Simulation summary

| crystal | space group | system | method | result |
|---|---|---|---|---|
| HfMnPd14 | P4/mmm | neutral manganese on the palladium site (site 2 of 5), 32-atom cell, from the pure elements | GGA-PBEsol | energy of formation -0.5 eV |
| LaAuSTe | Pbcm | neutral vacant gold site, 32-atom cell, from the pure elements | r2SCAN+D3(BJ) | energy of formation 0.6 eV |
| K2VBr6(110) slab | C2/m | 11.7 Å film | vdW-DF2 | magnetic moment 0.1 μB/atom |
| Sr6ZnBi2 | P31m | - | LDA | density of states within about 0.4 eV of the Fermi energy 0.786 states/eV per atom |